Calculated properties

RhCl adsorbed on Al/Rh-terminated RhAl(110) precovered with 6.9 Al(CH3) per nm², 1.01 nm² cell | RPBE//rev-vdW-DF2 (remark: the same calculation in rev-vdW-DF2 missed its lab check on clean surfaces; an adsorbed state may be short-lived) | E_f [reference phases: Rh(s), HCl(g), H2(g)]: -1.43 eV | change in adsorption energy relative to the clean surface (positive = weaker binding): -1.46 eV
Aurivillius-phase SrBi2Ta2O9 (Cmc21), Ru on Bi's site | r2SCAN with HSE06 band edges | ZPL energy for hole capture by the +1 charge state: 1.96 eV | reorganisation energy λ for hole capture by a centre of charge +1: 0.76 eV | mean phonon energy of the q → q + 1 hole-capture transition with q = +1: 60 meV | lower-bound estimate of the Huang–Rhys parameter S for hole trapping in charge state +1: 12.8 | classical barrier for nonradiative hole capture in charge state +1: 0.47 eV | photoluminescence linewidth at 300 K for recombination of a valence-band hole with the defect in charge state +1: 0.56 eV
Sc-doped layered hexagonal Zn0.67Mg0.33O with charge-compensating cation vacancies (Sc on 8.33%, vacancies on 4.17% of cation sites), layers held flat, zero external stress, random alloy modelled by one Zn26Mg16Sc4O48 SQS | DFT-PBEsol (remark: not checked against measurements) | lattice parameter a: 3.459 angstrom | cell length c: 4.371 angstrom
surface step Si3H8(ads) → SiH3SiH2(ads) + SiH3(ads) on Ni/Si-terminated NiSi(111) with a preadsorbed Cp coverage of 1.9 nm⁻², periodic surface cell of 1.54 square nanometres | rev-vdW-DF2 | TS bond distance of the cleaving Si–Si bond: 2.82 angstrom | TS imaginary mode frequency with a frozen slab (absolute value): 92 cm-1 | q_ads(TS), net Bader charge: -0.59 e | zero-point energy correction to the forward activation energy: -0.08 eV
the gas-phase abstraction Ru(C2H5)Cp(CO)2 + O → Ru(C2H4)Cp(CO)2 + OH | transition-state theory with Eckart tunneling on r2SCAN-D4//ωB97X-D3(BJ) (remark: not checked against measurements) | log₁₀ of the rate coefficient in cm³ molecule⁻¹ s⁻¹ at 100 °C in the high-pressure limit: -9.3 | log₁₀ of the rate coefficient in cm³ molecule⁻¹ s⁻¹ at 200 °C in the high-pressure limit: -9.3 | log₁₀ of the rate coefficient in cm³ molecule⁻¹ s⁻¹ at 300 °C in the high-pressure limit: -9.5 | log₁₀ of the rate coefficient in cm³ molecule⁻¹ s⁻¹ at 400 °C in the high-pressure limit: -9.7
anatase TiO2 (I41/amd) with F at 0.781% of the O positions and a dopant density of 4.6 × 10²⁰ /cm³, non-SOC calculation, ordered array of neutral impurities, host at its undoped r2SCAN lattice constants | DFT-r2SCAN (remark: not checked against measurements) | change in VBM energy due to doping, with the host atom cores as reference: -0.024 eV | spectral weight retained by the valence band edge: 99 % | fluorine character of the valence band edge: 0.0 % | CBM shift upon doping, with host-core alignment: 0.015 eV | band-unfolding weight of the CBM state: 99 % | fraction of the conduction band edge state on fluorine: 0.0 %
4H-SiC, aluminum substitutional on carbon (Al_C), C(k) site, total magnetization 2 μ_B (q = +3) and 1 μ_B (q = +2) | HISS (remark: the spin is unsure; the same atoms are lower as another defect; such barriers missed their lab check, and real ones can be far lower) | classical hole capture barrier at charge +2 from the configuration coordinate diagram: 0.10 eV | Marcus-theory energy barrier to hole capture, initial charge +2: 0.08 eV
gaseous ZrCl4(OH2), name: aquatetrachlorozirconium | G0W0@ωB97X-D3(BJ)//ωB97X-D3(BJ) (remark: not checked against measurements) | vertical ionization energy from occupied level 1 (counted from the HOMO, degenerate levels as one): 11.5 eV | vertical ionization energy from occupied level 2 (counted from the HOMO, degenerate levels as one): 11.8 eV | vertical ionization energy from occupied level 3 (counted from the HOMO, degenerate levels as one): 12.0 eV | vertical ionization energy from occupied level 4 (counted from the HOMO, degenerate levels as one): 12.3 eV | vertical ionization energy from occupied level 5 (counted from the HOMO, degenerate levels as one): 12.7 eV | vertical ionization energy from occupied level 6 (counted from the HOMO, degenerate levels as one): 13.0 eV
reaction Si2Cl6* → SiCl2SiCl3* + Cl* on Co/Si-terminated CoSi(100) precovered with 1.9 (Cp) per nm², periodic surface cell of 1.56 square nanometres | rev-vdW-DF2 (remark: this method missed its lab check on clean surfaces' barriers) | barrier height from the adsorbed reactant to the transition state: 0.12 eV | transition-state level on the energy profile, with the gas-phase reactant as zero: -1.80 eV
sinoite (Si2N2O), carbon substitutional on nitrogen (C_N), overall spin moment 0 μB when the defect charge is +1, 1 μB when it is 0 | DFT-r2SCAN (remark: a lower electronic state was found; one charge would lose its carrier to a band) | offset ΔQ of the potential energy curve minima for charge states +1 and 0: 1.11 amu^½ Å | maximum atomic displacement between charge states +1 and 0: 0.14 angstrom
amorphous In-Ga oxide (In:Ga = 1:5), H atom (neighbours Ga at 1.57 Å (which has 3 O); nearest O at 2.44 and 2.50 Å) at interstitial H (charge -1; as H on metal; nearest metals Ga at 1.6 Å, Ga at 2.3 Å, Ga at 2.4 Å, Ga at 2.9 Å and In at 3.2 Å) | LAK on r2SCAN geometries (remark: such values missed their lab check, which had only other elements; a learned potential made the glass; usually not the lowest form at this charge) | electric quadrupole coupling constant C_Q of the ²H nucleus: 0.084 MHz | quadrupolar asymmetry parameter ηQ: 0.09
SiO2 on (1-100)-oriented SiC (4H polytype), C atom (bonded to 4 Si at 1.86 to 1.90 Å; 2.3 Å from the defect's centre; 3.7 Å into the 4H-SiC from the interface) at interstitial H (charge -1; 5.5 Å into the 4H-SiC from the interface) in a stack | DFT-HSE06 (remark: one small model of the interface) | ground-state intrinsic atomic orbital (IAO) charge on the carbon atom: -1.07 e
OH-terminated a-SiO2, 4.1 OH/nm², etch step (*O)SiF3 + HF(g) + NH3(g) → *OH + NH3(g) + SiF4(g) (HF breaking the last Si-O back bond, with NH3 as the proton's relay; once the site has reacted with 1 HF), initial bond lengths at one Si site: Si–F 1.56, 1.57, 1.57 Å, Si–O 1.59 Å, cell area 1.45 nm² | r2SCAN+rVV10 (remark: a proton is already shared or passed in the adsorbed state; one patch of a glass that a learned potential made; one site of one small amorphous model; the surface is metastable, as it has a lower form) | ZPVE correction to the pre-reaction co-adsorption energy of both molecules: 0.19 eV
zinc-blende CdTe, bismuth substitutional on tellurium (Bi_Te) | r2SCAN+rVV10 with HSE06 band edges (remark: this method missed its lab check) | highest thermodynamically stable charge state: 1 e | lowest stable charge state q: -1 e
indium zinc oxide (amorphous, 1 In per 2 Zn), O atom (bonded to 4 Zn; 2.63 Å from the defect) at interstitial H (charge -1; as a hydroxyl; nearest metals Zn at 2.2 Å, In at 2.5 Å, Zn at 2.5 Å, Zn at 2.6 Å and Zn at 2.7 Å) | HSE06 on r2SCAN geometries (remark: such values missed their lab check; a learned potential made the glass; it may ionize in a larger cell; metals trap two of the electrons, and in HSE06 such forms are almost never as stable as charge +1; includes a lasting rearrangement of the glass) | ¹⁷O quadrupolar coupling constant C_Q: -3.02 MHz
ZnGaInO4 (No. 10), tungsten substitutional on indium (W_In), Ga and Zn ordered in rows, charge +2, spin 1/2, on the In site with 6 O at a mean 2.19 Å, about Ci symmetry, nucleus: W with 6 O at 1.92 to 2.04 Å, part of the defect and with the most spin | PBEsol on HSE06 geometries (remark: transition-metal guests' couplings missed their lab check; sensitive to the k-mesh; the orbital term is left out, and may be large; the isotropic part lacks core polarization) | axial part b of the tungsten-183 hyperfine interaction (A∥ = a_iso + 2b): -28.6 MHz
H2O2 on fluorinated bixbyite Y2O3(111) (3.1 bridging F/nm²), undissociated, 0.52 molecules/nm² | HSE06-D3//r2SCAN+rVV10 (remark: not checked against measurements; at best metastable, as a reacted form is lower in r2SCAN+rVV10) | ΔE_ads (negative means binding): -1.35 eV
dicobalt hexacarbonyl tert-butylacetylene adsorbed on GaN(0001), with NH2 on three in four of the top Ga atoms and NH3 on the rest, coverage 0.95 per nm², intact | rev-vdW-DF2//r2SCAN+rVV10 (remark: not checked against measurements; the slab has an unscreened polarization field) | ΔE_ads (negative means binding): -0.78 eV
MoO2(acac)2 adsorbed on Mo(321) precovered with 9.0 NH per nm², 1.67 nm² cell, acac: acetylacetonate | optB88-vdW//rev-vdW-DF2 (remark: the same calculation in rev-vdW-DF2 missed its lab check on clean surfaces; the layer rearranges into a higher form than its reference, and a lower one may exist; an adsorbed state may be short-lived; the search may have missed a lower arrangement of the layer; it binds differently on the clean surface) | change in adsorption energy relative to the clean surface (positive = weaker binding): 3.09 eV
gaseous TeH(vinyl), name: hydrido(vinyl)tellurium | binary-encounter-Bethe (BEB) theory on G0W0 levels//ωB97X-D3(BJ) (remark: this method missed its lab check) | peak electron-impact total ionization cross section (TICS): 11.3 Å²
amorphous In-Ga oxide (In:Ga = 1:1), O vacancy (charge +1; the missing O was bonded to 1 In and 2 Ga; nearest metals Ga at 1.6 Å, In at 2.1 Å, Ga at 2.8 Å, In at 3.4 Å and Ga at 3.5 Å) | DFT-r2SCAN (remark: not checked against measurements; a learned potential made the glass) | standard deviation of the full EPR spectrum due to In, Ga and H hyperfine splittings: 107.3 mT | standard deviation of the full EPR spectrum due to In, Ga and H hyperfine splittings excluding the largest-contributing nucleus: 60.5 mT | normalized participation ratio of the spin density (~180-atom cell): 0.045
N diffusion toward the bulk at the Si/Ti-terminated (131) face of TiSi2 in the C54 phase, axes a < b < c, 1.4 N atoms/nm², from its most stable site up to 2.15 Å deep to that 2.15 to 4.3 Å deep | BEEF-vdW on rescaled rev-vdW-DF2 geometries (remark: not checked against measurements; not the effective barrier, as the route passes a lower minimum that would trap the atom) | energy of the saddle point relative to the starting site, without zero-point energy: 1.40 eV
Ta3N5 with an amorphous structure, reaction Ta-N + CH3OH → Ta-OCH3 + H-N of one molecule with one Ta-N bond, for one 2.11 Å bond chosen for a low-energy transition state, attacked Ta bonded to 6 N, leaving N bonded to 4 Ta at 95°, 119° and 148° to that bond | rev-vdW-DF2 on r2SCAN+rVV10 geometries (remark: not checked against measurements; a learned potential made the glass; other bonds change too; the search is unsure in glasses with a metal) | energy of the molecular precursor state relative to the gas-phase molecule plus the empty glass: 0.74 eV
regular Si atom (as a self-trapping site) near the interface of amorphous SiO2 on amorphous InGaZnO4 (model 2), 5.5 Å into the amorphous SiO2 from interface 1, at a site bonded to 4 O, Fermi level at the VBM of amorphous InGaZnO4 | DFT-r2SCAN (remark: one site in one model; not checked against measurements) | formation energy for charge 0 with the neutral as-built site as zero: 0.00 eV